monoclinic InSe | r2SCAN+rVV10 | lowest zone-centre optic mode frequency (negative when imaginary) 61.11 cm^-1
TaNbWSi₆ [P2, monoclinic] | PET-OMat-S (machine-learned potential) | Hill-averaged shear modulus GH 134.1 GPa | aggregate Young's modulus Y (VRH) 326.0 GPa
CuGaSTe [I212121], -2.4% biaxial strain in the (010) plane | DFT-PBE | energy relative to the unstrained structure 6.461 meV atom⁻¹ | direction-averaged in-plane stress σip (positive for tension) -1.822 GPa
Ti₄CN₃ [C2/m, monoclinic], +1.6% uniaxial strain along [100] | GFN1-xTB (tight binding) | atomic volume 9.4 Å^3/atom
NbSn₂S₆ [P3̄m1, trigonal], at 3 GPa | r2SCAN+rVV10 | lattice constant a 3.536 Å | unit cell dimension c 16.89 Å | crystallographic density Dx 4.745 g/cc | ⟨dNN⟩ 2.521 Å
WS₂, sheet, +0.75% biaxial strain in its plane | DFT-HSE06 | theoretical lowest direct bandgap 2.349 eV
SrMgOS [R3m, rhombohedral] | MACE-MPA-0 (machine-learned potential) | atomic volume 17.7 Å^3/atom
CrMn₃Zn₄ [P4/mmm, tetragonal] | DFT-PBEsol (remark: not the ground state) | largest local magnetic moment (spin contribution) 2.906 μB
Mg4SSeTe2 [P3m1] | DFT-PBEsol | formation energy from the elements -1.03 eV per atom
ZrTiO₄ [P4̄m2, tetragonal], at 10 GPa | DFT-r2SCAN (remark: doubtful) | harmonic mean of the directional hole effective masses 1.176 mₑ
GeSnO₄ [Cmmm, orthorhombic] | DFT-PBEsol | formation energy from the elements -1.74 eV per atom
Hf₂SnGeO₈ [Immm, orthorhombic], -1.2% uniaxial strain along [100] | HSE06@PBE | theoretical band-gap energy 3.90 eV
La₂FeScO₆ [P4/mmm, tetragonal] | PBEsol+U | near-Fermi-level density of states (DOS, window half-width ≈ 0.2 eV) 0.395 states/eV per atom | spin polarisation near the Fermi level -77.42 %
SnGe2Te3 [P1], P1 order with 56% unlike pairs | DFT-PBEsol | atomic volume 27.6 Å^3/atom
Mg₃ZnO₄ [Pm3̄m, cubic] | revPBE (remark: doubtful: it includes the strain energy of another functional's geometry) | formation energy from the elements -2.19 eV per atom
Ag₆GeWS₈ [Pm, monoclinic] | PET-OMat-S (machine-learned potential) | formation energy from the elements -0.25 eV per atom